orthorhombic Ta$_2$CS [Amm2], (001) plane strained biaxially by +1.6% | DFT-PBEsol | E$_{strain}$ 4.498 meV per atom | average of the two in-plane principal stresses (tension taken as positive) 3.236 GPa
Hf3Zr3AlGe [R-3] | DFT-PBEsol | formation energy per atom -0.28 eV per atom
trigonal YScAlN$_3$ [P3m1] | DFT-PBE | formation energy per atom -1.46 eV per atom
trigonal AuCu$_5$Sn$_6$ [P$\bar{3}$m1], [0001] axis strained uniaxially by -0.75% | DFT (r2SCAN) | average volume per atom 19.3 Å3/atom